Simulation summary

adatom of F on free-standing puckered monolayer GeS
functional: HSE06
remark: such sites, shapes and spins missed their lab check
F height above the top atomic layer in charge state 0: 1.76 Å
Bader partial charge on the F atom, cell charge 0: -0.73 e
total spin magnetization for charge state -1: 0.0 μ_B
F–Ge bond length to the nearest neighbor (q = -1): 1.79 Å
F height above the top atomic layer in charge state -1: 2.19 Å
Bader partial charge on the F atom, cell charge -1: -0.77 e

1T-HfS₂ (monolayer, free-standing), defect: F adatom
functional: HSE06
remark: such sites, shapes and spins missed their lab check
F height above the top atomic layer in charge state -1: 1.26 Å
Bader partial charge on the F atom, cell charge -1: -0.71 e